DFT results

At the DFT (r2SCAN) level, interstitial O near the interface of amorphous Al2O3 on amorphous SiO2 (3.4 Å into the amorphous Al2O3 from interface 1, bonded to 1 O + 1 Si at charge +1, bonded to 2 Si at charge -2) (remark: one site in one model; a metastable level in HSE06; the defect moves or rebonds away from this site; its depth differs with its charge; the same calculation in HSE06 missed its lab check) shows an E(0/-1) − E<sub>V</sub>, with E<sub>V</sub> of amorphous Al<sub>2</sub>O<sub>3</sub> of 1.78 eV.